DFT results

diamond cubic Si [Fd-3m], Fe_Si center, q = -1, spin S = 1/2 by DFT-PBEsol (remark: rough, as its electronic state depends on the k-points) → d_NN(Fe–Si) 2.22 Å, bond-stretching force constant k between Fe and its nearest Si neighbor 9.7 eV/Å², iron–silicon separation for the 2nd through 4th closest neighboring silicon atoms 2.23 Å, radial force constant k_r between Fe and each of the 2nd to 4th closest neighbouring Si atoms 8.7 eV/Å²